Calculated properties

Crystal	Space group	System	expt.	Method	Ionization potential [eV]
InAs (indium(III) arsenide)	-	slab cut parallel to the (110) plane, film thickness ~9 Å	-	HSE06@PBE	5.2
AlGa3N4	-	sheet	-	PBE	5.3
rock-salt aluminum nitride (001) surface	-	film thickness 4.0 Å	AlN (P63mc): ionisation energy = 9.5 eV (air-exposed epitaxial film, unchanged after sputter and anneal, synchrotron ARUPS)	rVV10	5.0
theta-aluminium oxide (001) surface	C2/m	film thickness 10.9 Å	-	PBE+D4	6.6